First-principles data

La3Pd2Ag (11-20) surface (R-3c), 3.8 Å film by HSE06 hybrid DFT (remark: doubtful: the cell's symmetry or starting geometry may have kept it from a lower structure) -> density of states within about 0.2 eV of the Fermi energy 0.633 states/eV per atom
Ba2InO3Cl (P4/nmm), (100) surface, 10.5 Å film by HSE06 hybrid DFT -> calculated minimum vertical band gap 3.266 eV
Ta2MoAlN2 (P4/nmm), neutral Mo antisite on the Ta site (site 1 of 2), 48-atom cell by HSE06 hybrid DFT -> density of states within about 0.4 eV of the Fermi energy 0.243 states/eV per atom
CrB-type ScSi (100) surface, 9.9 Å film by HSE06 hybrid DFT -> calculated energy band gap 0.00 eV [measured: bulk ScSi (Cmcm): band gap 0 eV (metallic, no gap)]
CaAg2 (Imma) by HSE06 hybrid DFT -> density of states within about 0.4 eV of the Fermi energy 0.357 states/eV per atom
Bi2Sb4SeTe8 (C2/m) by DFT-LDA (remark: doubtful: it includes the strain energy of another functional's geometry) -> formation energy per atom -0.17 eV/atom
YRhPdZn (110) surface (F-43m), 9.1 Å film by optB86b-vdW -> E_vac − E_F 3.68 eV
Rh3PtAl4 (Pmmm) by r2SCAN meta-GGA -> density of states within about 0.4 eV of the Fermi energy 0.290 states/eV per atom
AgAlTeSe (I212121) by DFT-LDA -> formation energy per atom -0.38 eV/atom
Nb5Bi (Cmmm) by r2SCAN meta-GGA -> length of lattice vector a 4.645 angstrom, lattice constant b 13.87 angstrom, c 3.543 angstrom, theoretical density 9.802 g cm⁻³, avg. NN distance r_NN 2.867 angstrom, minimum atomic pair distance r_min 2.853 angstrom
ordered In0.25Ga0.75P (Pm-3m) by optB88-vdW -> V/N 19.1 A^3/atom
Hf3Rh2In3 (P-62m), Ir substituting for Rh, 1 in 6 by vdW-DF-cx (remark: doubtful: it includes the strain energy of another functional's geometry) -> ΔE_sub -0.18 eV